DFT results

| crystal | space group | system | measured | method | remark | ionization energy [eV] |
|---|---|---|---|---|---|---|
| Cd3Se2Te | P63mc | (10-10) surface, 11.4 Å film | - | r²SCAN | - | 5.56 |
| monoclinic W$_2$SeTe$_3$ | C2/m, #12 | sheet, number of layers: 2 | - | HSE06@PBE | - | 4.65 |
| trigonal AlGaPSb(11$\bar{2}$0) surface | P3m1, #156 | thickness t = 6.1 Å | - | HSE | - | 5.45 |
| C | Fd-3m | (110) surface, 6.3 Å film, hydrogen-capped | - | GGA-PBE | - | 3.31 |
| Sn3GeSi2 | Imm2 | (010) surface, 4.3 Å film, hydrogen-capped | - | GGA-PBE | - | 4.50 |
| trigonal SnSi$_2$Ge$_3$(11$\bar{2}$0) surface | P3m1, #156 | d$_{slab}$ = 8.2 Å, hydrogen termination | - | GGA-PBE | - | 4.56 |
| monoclinic In$_2$AlSc$_3$N$_6$(100) surface | C2/m, #12 | thickness t = 14.1 Å | - | DFT-LDA | - | 4.22 |
| rhombohedral LuKS$_2$(11$\bar{2}$0) surface | R$\bar{3}$m, #166 | thickness t = 8.0 Å | - | r²SCAN | - | 4.93 |
| monoclinic GaIn$_5$Se$_4$S$_2$ | Cm, #8 | sheet, number of layers: 2 | - | HSE06@PBE | doubtful | 6.10 |
| trigonal ZnHgSe$_2$(11$\bar{2}$0) surface | P3m1, #156 | thickness t = 8.3 Å | - | GGA-PBEsol | - | 5.64 |
| rhombohedral CrSiTe$_3$ | R$\bar{3}$, #148 | sheet, 1 ML | - | DFT-LDA | - | 5.19 |
| orthorhombic K$_3$Cl$_2$Br(001) surface | Immm, #71 | thickness t = 20.7 Å | - | PBE+D3(BJ) | - | 5.22 |
| GaP(110) surface | - | thickness t = 3.9 Å | ionisation energy = 5.98 eV (single crystal, (110) face, 1x1 surface) | r²SCAN | - | 5.89 |
| SiO2 | Pna21 | (010) surface, 10.7 Å film | SiO2 (amorphous): ionisation energy = 9.4 eV | GGA-PBEsol | - | 8.11 |
| orthorhombic SnHfO$_4$(100) surface | Cmmm, #65 | thickness t = 13.4 Å | - | HSE06@PBE | - | 8.70 |
| AlTaO4 | Pbcn | (010) surface, 16.9 Å film | - | GGA-PBE | - | 6.95 |
| FeS$_2$ | - | (001) film, ca. 8 Å thick | - | GGA-PBE | - | 4.50 |
| rhombohedral InScO$_3$(11$\bar{2}$0) surface | R3c, #161 | thickness t = 5.4 Å | - | DFT-LDA | - | 6.26 |
| HfZrN2I2 | R3m | sheet, 1 layer | - | r2SCAN+rVV10 | doubtful | 5.28 |
| galena (PbS) | Fm-3m | (001) surface, 14.8 Å film | PbS (Fm-3m): ionisation energy = 5 eV (photoemission threshold) | GGA-PBEsol | - | 4.27 |
| wurtzite InP(10$\bar{1}$0) surface | - | thickness t = 10.9 Å | InP (F-43m): ionisation energy = 5.7 eV (photoemission threshold) | HSE06@PBE | - | 5.54 |
| MoW$_2$S$_6$ | - | sheet | - | revPBE | - | 5.67 |
| orthorhombic P$_2$Te$_3$(010) surface | Pnma, #62 | thickness t = 5.8 Å | - | GGA-PBEsol | - | 4.81 |
| MgHfTiO5 | C2/m | (001) surface, 10.1 Å film | - | GGA-PBEsol | - | 5.70 |
| Ga$_2$SeS | - | neutral Se vacancy in a sheet, simulation box of 32 atoms | - | DFT-LDA | - | 5.84 |
| orthorhombic TiGeO$_4$(010) surface | Cmmm, #65 | thickness t = 6.4 Å | - | PBE0 | - | 9.50 |
| tetragonal ZnMg$_3$O$_4$(100) surface | I4/mmm, #139 | thickness t = 4.3 Å | - | HSE06@PBE | - | 6.30 |
| Li2HfF6 | P-31m | (10-10) surface, 8.6 Å film | - | HSE06@PBE | - | 10.59 |
| CuAlTe2 | I-42d | (110) surface, 4.3 Å film | - | revPBE | - | 5.20 |
| monoclinic In$_4$NPAs$_2$(010) surface | Cm, #8 | thickness t = 10.3 Å | - | GGA-PBE | - | 5.00 |
| trigonal NiLiOS(11$\bar{2}$0) surface | P3m1, #156 | thickness t = 6.0 Å | - | r2SCAN+rVV10 | - | 5.20 |
| GeSiO4 | P21/c | (010) surface, 8.7 Å film | - | r²SCAN | - | 8.88 |